Calculated properties

Calculations on the N_i–Sn_Hf complex in baddeleyite-type hafnium(IV) oxide (charge -1, at a 3-fold site of O, C1 symmetry, local vibrational mode: the only one, mainly a stretch of O-N) with PBEsol at r²SCAN's lattice (remark: its lab check passed, but had no case like this) yield a wave number within the harmonic approximation of 975 1/cm.